Simulation summary

Calculations on the (010) surface plane of orthorhombic NbTaAsP [No. 44] (8.5 Å thick film) with PET-OMat-S (machine-learned potential) yield a surface energy of 2.4 J/m2.

With DFT (PBEsol), we obtain for the (10-10) surface plane of trigonal In6As3SbP2 [No. 157] (19.3 Å thick film) an average nearest-neighbour interatomic distance of 2.586 Å, a vertical distance between the film's topmost and bottommost nuclei of 17.75 Å and a minimum atomic pair distance r_min of 2.489 Å.